- Ir2Si [Pnma, No. 62], Sn(Si), substituted fraction x = 1/8: AM05 (remark: doubtful: it includes the strain energy of another functional's geometry) substitutional energy 2.34 eV
- GeO4Sn [Cmmm, No. 65], S(O) (next to 2 Ge and 1 Sn), substituted fraction x = 1/16: DFT-LDA (remark: doubtful: it includes the strain energy of another functional's geometry) substitutional energy 4.19 eV
- Sb2Se [P-3m1, No. 164], Ge(Sb) (site 3 of 3), substituted fraction x = 1/24: OFR2 (remark: doubtful: it includes the strain energy of another functional's geometry) substitutional energy 0.41 eV
- NbS5Te3W3 [P3m1, No. 156], As(S) (site 3 of 5), substituted fraction x = 1/15: rev-vdW-DF2 (remark: doubtful: it includes the strain energy of another functional's geometry) substitutional energy 1.67 eV
- Ba2CuO4 [I4/mmm], Co substituting for Cu, 1 in 5: r2SCAN+rVV10 (remark: doubtful: it includes the strain energy of another functional's geometry) substitutional energy -2.16 eV
- CaIn4MnSe8 [R3m, No. 160], As(Se) (next to 4 In), substituted fraction x = 1/16: hybrid DFT (HSE06) (remark: doubtful: it includes the strain energy of another functional's geometry) substitutional energy 1.80 eV
- Mo3Se8Ta [Pm, No. 6], Bi(Mo) (site 3 of 3), substituted fraction x = 1/6: DFT (PBEsol) (remark: doubtful: it includes the strain energy of another functional's geometry) substitutional energy 3.94 eV
- Cr4HfNb [F-43m, No. 216], Mn(Cr), substituted fraction x = 1/16: hybrid DFT (HSE06) substitutional energy 0.71 eV
- As4MgSn2Zn [I-4, No. 82], In(Mg), substituted fraction x = 1/5: r2SCAN+SOC (remark: doubtful: it includes the strain energy of another functional's geometry) substitutional energy 1.24 eV
- Ga2Pd4ScZr [P-6m2, No. 187], Pt(Pd) (next to 3 Ga, 4 Pd, 3 Sc and 1 Zr), substituted fraction x = 1/16: PET-OMat-S (machine-learned potential) substitutional energy -0.44 eV
- Mo3NbS4Se4 [Pmm2, No. 25], Te(Se) (next to 3 Mo), substituted fraction x = 1/8: MS-PBEl (remark: doubtful: it includes the strain energy of another functional's geometry) substitutional energy 0.49 eV
- AlAs2In5N4 [P3m1, No. 156], Pb(In) (site 1 of 5), substituted fraction x = 1/15: MS0 (remark: doubtful: it includes the strain energy of another functional's geometry) substitutional energy 0.79 eV